{"formula": "alpha-MoTe2", "case": "substitutional iodine on the tellurium site", "xc": "HSE06 hybrid DFT", "shortest I–Mo bond length, q = 0 [angstrom]": 2.73, "Δr(I) from the lattice site, q = 0 [angstrom]": 0.05, "shortest I–Mo bond length, q = -1 [angstrom]": 2.77, "Δr(I) from the lattice site, q = -1 [angstrom]": 0.06}